At the transition-state theory on optB88-vdW//r²SCAN+rVV10 level, methoxo(methyl)bis(methylcyclopentadienyl)hafnium adsorbed on a full inhibitor layer of (dimethylamino)trimethylsilane (bound by SiMe3(NMe2) + H* → SiC3H9* + C2H7N; 2.8 per nm²), less one molecule per cell, on a-SiO2 slab with 4.1 surface OH per nm² (supercell area of 1.45 nm²) (remark: not checked against measurements; one patch of a glass that a learned potential made; the slab has a lower form; with estimated vibrations) shows a k_B T² d ln k_des/dT for molecular desorption at 250 °C of 1.15 eV, a log10 of the rate coefficient for molecular desorption in s⁻¹ at 150 °C of 5.0, a log10 of the rate coefficient for molecular desorption in s⁻¹ at 250 °C of 7.7 and a log10 of the rate coefficient for molecular desorption in s⁻¹ at 350 °C of 9.4.

According to transition-state theory on rev-vdW-DF2//r²SCAN+rVV10, tris(tert-butoxy)(hydroxy)silane adsorbed on clean W(110) (supercell area of 1.13 nm²) (remark: this method missed its lab check on desorption; crowded by its periodic images; the adsorbed molecule has a nearly broken bond) has a k_B T² d ln k_des/dT for molecular desorption at 250 °C of 1.61 eV, a log10 of the rate coefficient for molecular desorption in s⁻¹ at 150 °C of 1.8, a log10 of the rate coefficient for molecular desorption in s⁻¹ at 250 °C of 5.5, a log10 of the rate coefficient for molecular desorption in s⁻¹ at 350 °C of 7.9 and a log10 of the rate coefficient for molecular desorption in s⁻¹ at 450 °C of 9.7.

According to transition-state theory on rev-vdW-DF2//r²SCAN+rVV10, pyrrole adsorbed on a-Al2O3 slab with 7.2 surface OH per nm² (supercell area of 1.11 nm²) (remark: not checked against measurements; includes a surface proton's move; one patch of a glass that a learned potential made; the slab has a lower form) has a k_B T² d ln k_des/dT for molecular desorption at 250 °C of 0.78 eV, a log10 of the rate coefficient for molecular desorption in s⁻¹ at 150 °C of 7.3, a log10 of the rate coefficient for molecular desorption in s⁻¹ at 250 °C of 9.1, a log10 of the rate coefficient for molecular desorption in s⁻¹ at 350 °C of 10.3 and a log10 of the rate coefficient for molecular desorption in s⁻¹ at 450 °C of 11.1.

According to transition-state theory on optB88-vdW//r²SCAN+rVV10, MoCl5 adsorbed on a full inhibitor layer of bis(dimethylamino)dimethylsilane (bound by SiMe2(NMe2)2 → SiC6H17N2* + ½ H2; 2.0 per nm²) on clean Mo(110) (supercell area of 1.54 nm²) (remark: not checked against measurements; the adsorbed precursor is ionized, so this holds only at about one per cell; with estimated vibrations) has a k_B T² d ln k_des/dT for molecular desorption at 400 °C of 2.36 eV, a log10 of the rate coefficient for molecular desorption in s⁻¹ at 250 °C of -6.0, a log10 of the rate coefficient for molecular desorption in s⁻¹ at 400 °C of -0.8 and a log10 of the rate coefficient for molecular desorption in s⁻¹ at 550 °C of 2.4.

According to transition-state theory on r²SCAN+rVV10, MoF6 adsorbed on a full inhibitor layer of acetic acid (bound by AcOH → C2H3O2* + ½ H2; 5.6 per nm²) on clean TiN (100) facet (supercell area of 1.78 nm²) (remark: not checked against measurements; each molecule is taken to wait as the bound ion; the adsorbed precursor is ionized, so this holds only at about one per cell; with estimated vibrations) has a k_B T² d ln k_des/dT for molecular desorption at 400 °C of 1.69 eV, a log10 A (s⁻¹), molecular desorption, 400 °C of 15.3, a log10 of the rate coefficient for molecular desorption in s⁻¹ at 250 °C of -1.0, a log10 of the rate coefficient for molecular desorption in s⁻¹ at 400 °C of 2.7 and a log10 of the rate coefficient for molecular desorption in s⁻¹ at 550 °C of 4.9.

At the transition-state theory on rev-vdW-DF2//r²SCAN+rVV10 level, bis(ethylbenzene)molybdenum adsorbed on a full inhibitor layer of acetylacetone (enol) (bound by Hacac + NH2* → C5H7O2* + NH3; 3.4 per nm²), less one molecule per cell, on a-Si3N4 with 4.3 NH2/nm² and 4.3 NH/nm² (supercell area of 1.16 nm²) (remark: not checked against measurements; crowded by its periodic images; one patch of a glass that a learned potential made; the slab has a lower form; with estimated vibrations) shows a k_B T² d ln k_des/dT for molecular desorption at 250 °C of 0.75 eV, a log10 of the rate coefficient for molecular desorption in s⁻¹ at 150 °C of 9.5, a log10 of the rate coefficient for molecular desorption in s⁻¹ at 250 °C of 11.2 and a log10 of the rate coefficient for molecular desorption in s⁻¹ at 350 °C of 12.4.

At the transition-state theory on r²SCAN+rVV10 level, tetrakis(dimethylamido)molybdenum adsorbed on wurtzite-type CoO(0001) surface with a bridging OH coverage of 5.7 nm⁻² (model of the native oxide of Co) (supercell area of 1.40 nm²) (remark: not checked against measurements; an electron probably moves on adsorption; includes a rearrangement of the surface) shows a k_B T² d ln k_des/dT for molecular desorption at 250 °C of 1.90 eV, a log10 A (s⁻¹), molecular desorption, 250 °C of 20.9, a log10 of the rate coefficient for molecular desorption in s⁻¹ at 150 °C of -1.7, a log10 of the rate coefficient for molecular desorption in s⁻¹ at 250 °C of 2.6, a log10 of the rate coefficient for molecular desorption in s⁻¹ at 350 °C of 5.6 and a log10 of the rate coefficient for molecular desorption in s⁻¹ at 450 °C of 7.6.

At the transition-state theory on optB88-vdW//r²SCAN+rVV10 level, tricarbonyl(trimethylenemethane)ruthenium adsorbed on a full inhibitor layer of butanethiol (bound by BuSH + OH* → C4H9S* + H2O; 2.7 per nm²), less one molecule per cell, on amorphous TiO2 with 4.1 OH per nm² (1.46 nm² cell) (remark: not checked against measurements; one patch of a glass that a learned potential made; with estimated vibrations) shows a k_B T² d ln k_des/dT for molecular desorption at 250 °C of 0.67 eV, a log10 of the rate coefficient for molecular desorption in s⁻¹ at 150 °C of 9.6, a log10 of the rate coefficient for molecular desorption in s⁻¹ at 250 °C of 11.1 and a log10 of the rate coefficient for molecular desorption in s⁻¹ at 350 °C of 12.1.